DFT results

α-quartz SiO2 (space group P3221), C on O's site next to Mg on Si's site, charge -1, spin 1/2, about C1 symmetry, nucleus: Si with 3 O at 1.63 to 1.65 Å and 1 C at 1.79 Å, 1.79 Å from the atom with the most spin by DD-PBE0 on HSE06 geometries => Voronoi spin population of the atom 0.054 electrons
(001)-oriented monoclinic ZrO$_2$ on amorphous SiO$_2$, mean line of the regular O atoms inside the amorphous SiO2 in a stack by PBEsol on HSE06 geometries (remark: one small model of the interface) => SD of the initial-state O 1s CLS over atomic sites 0.16 eV
bare (0001)-oriented ruthenium surface, surface Ru atom (bonded to 9 Ru, and to Al and C of the adsorbate; 0.1 Å above the adsorbate-free surface's top heavy atom; one of 3 alike) beside intact adsorbed AlMe3, coverage 0.99 × 10¹⁴ cm⁻² by r²SCAN+rVV10 (remark: at best metastable, as a reacted form is lower) => min. Ru-Ru bond distance 2.61 Å, longest Ru–Ru bond length 2.86 Å, substrate–adsorbate bond distance d(Ru–Al) 2.51 Å, substrate–adsorbate bond distance d(Ru–C) 2.54 Å
amorphous InGa$_3$Zn$_2$O$_8$ capped with amorphous Al$_2$O$_3$, O atom (bonded to 3 Al at 1.79 to 1.86 Å; 1.2 Å into the amorphous Al2O3 from the interface) in a stack by r²SCAN ΔSCF on HSE06 geometries (remark: atoms' shifts narrowly missed their lab check; one small model of the interface; includes this model's interface dipole) => O 1s core-electron binding energy shift (ΔCEBE), with the a-InGa$_3$Zn$_2$O$_8$ interior average set to zero 0.51 eV